Compound	Space group	System	Theory	Remark	Result
anatase TiO2 supercell of 24 formula units with 2 Ti replaced by La and 1 O vacancy	-	lowest-energy ordering found, stress-free Pmm2 structure, ideal anatase setting with a ≤ b	PBEsol	not checked against measurements; the anatase cell is partly reconstructed; an anion lies between two sites, so this means little; the cell is polar, so this may be a frozen ferroelectric's response; includes local shifts around the defects	ionic polarization P_ion (nominal charges) 25.2 μC cm⁻²
gaseous Sn(nBu)Cl3	-	name: butyltrichlorotin	binary-encounter-Bethe (BEB) theory on Hartree-Fock orbitals with an ωB97M-V threshold	not checked against measurements	electron-impact total ionization cross section (TICS) at 12 eV 0.180 Å²; electron-impact total ionization cross section (TICS) at 15 eV 2.08 Å²; electron-impact total ionization cross section (TICS) at 20 eV 7.36 Å²; electron-impact total ionization cross section (TICS) at 30 eV 14.9 Å²; electron-impact total ionization cross section (TICS) at 50 eV 21.1 Å²; electron-impact total ionization cross section (TICS) at 70 eV 22.3 Å²
HfZrO4	Pc	vacancy of Hf, an ordered alloy, in its lowest form at each charge	DD-r2SCAN	not checked against measurements	relaxation volume ΔV_rel of the -4 charge state, Fermi energy at the valence band edge 10.9 Å³; relaxation volume of the defect with charge -4, electron chemical potential at the CBM 2.2 Å³; strain derivative of the defect formation energy, dE_f/dε, for biaxial tension in the (001) plane, q = -4, EF at the VBM -148 meV/%; dE_f/dε (uniaxial stress ∥ [100], tensile ε > 0, q = -4, EF = E_VBM) 36 meV/%
gaseous MoH(CO)⁻	-	quintet, anion of: carbonylhydridomolybdenum	B2GP-PLYP-D3(BJ)//ωB97X-D3(BJ)	a ground state's spin is unsure; spin-contaminated	spin-state splitting E_triplet − E_quintet (no ZPE) 0.04 eV
gamma-indium monoselenide	-	interstitial Na atom, under the most favourable growth conditions for the dopant, Δμ_Na = -1.44 eV relative to the elemental phase	r2SCAN+rVV10 with HSE06 band edges	a lower state may be missing; not checked against measurements	formation energy E_f of the defect with charge +1 for a Fermi level at the top of the valence band -0.53 eV; formation energy with the Fermi level at midgap 0.05 eV
S substituting for Si at the coincidence interface of tetragonal MoSi2(110) with Ta-terminated WC-type TaN(0001)	-	substituting on the most open Si site, one solute atom per 0.71 nm², matched at 4:9 surface cells, rotated by 0.1°, TaN strained by 2.8% and 2.5%	r²SCAN	not checked against measurements; an idealized interface, with no sites tried inside the TaN	energy of the segregated solute minus that of the solute on a substitutional site in bulk MoSi2 -0.28 eV
reaction C2F5CH2OH(g) → CF3CF2CH2O(g) + H(g)	-	parent molecule: 2,2,3,3,3-pentafluoro-1-propanol	ωB97M-V//ωB97X-D3(BJ)	not checked against measurements	energy required to break the bond at T = 0 K 4.47 eV
bare Ru(0001) slab	-	C atom (bonded to 2 H and 2 C; one of 2 alike) of intact adsorbed trimethyl(pyrrolidino)silane, adsorbate coverage of 0.99 per nm²	r2SCAN on r2SCAN+rVV10 geometries	-	Bader charge on C in the ground state 0.01 e